Simulation summary

[a fit to the RPA's screening (on r²SCAN's bands)] Ga2Si4O11 in P-1: reciprocal screening length = 1.36 Å⁻¹
[r2SCAN meta-GGA] tetragonal yttrium palladium arsenide (YPd₄As₂) in P4₂/mnm, no. 136: 300 K resistivity of 8-nm-wide square nanowires from r2SCAN, corrected for spin-orbit interaction where applicable = 38.6 μΩ·cm, electron Drude lifetime τD at T = 300 K from r2SCAN, with spin–orbit correction if any = 6.9 fs, ρph(77 K) from Ziman's formula (r2SCAN, with any SOC correction) = 10.18 μΩ·cm, ωp (r2SCAN + SOC correction, if any) = 3.73 eV, d ln ρe-ph/dT at T = 300 K (r2SCAN, SOC-corrected where applicable) = 0.347 % per K, resistivity anisotropy ρ_max/ρ_min (r2SCAN, with any spin-orbit correction) = 2.39
[r2SCAN meta-GGA] tetragonal Gd₄SiS₃ in I4/mmm, no. 139: maximum on-site magnetic moment = 7.04 μB, volume magnetization μ0M = 0.00 T, magnitude of the spin polarisation P at the Fermi energy = 0.00 %, FM stabilisation energy against the most favourable competing order = -25 meV per magnetic atom
[a fit to the RPA's screening (on r²SCAN's bands)] trigonal lithium zinc sulfide (Li₂ZnS₂) in P3m1, no. 156: reciprocal screening length = 1.25 Å⁻¹